DFT results

Task: estimate the r²SCAN on HSE06 geometries result for a vacancy on the Al sublattice complexed with a vacancy on the N sublattice in AlN (charge +3, spin 3/2, about Cs symmetry, nucleus: Al with 4 N at 1.87 to 1.88 Å, 1.88 Å from the atom with the most spin) (remark: a state with opposed spins is lower; the ground state is unsure).
Answer: ²⁷Al quadrupolar coupling constant -2.21 MHz and Voronoi atomic spin population ρ -0.001 electrons

Task: estimate the HSE06 result for a vacancy on the O sublattice complexed with interstitial H in alpha-Al2O3 (space group R-3c, rhombohedral) (charge 0, spin 1/2, about C1 symmetry, nucleus: Al with 5 O at 1.87 to 2.02 Å, with the most spin) (remark: this charge is never the stable one).
Answer: ²⁷Al quadrupolar coupling constant -5.35 MHz, η_EFG 0.85, Voronoi atomic spin population ρ 0.272 electrons, s contribution to the site's PAW-sphere spin magnetisation 0.086 electrons, p-orbital spin population in the atom's PAW sphere 0.071 electrons and d-orbital spin population in the atom's PAW sphere 0.014 electrons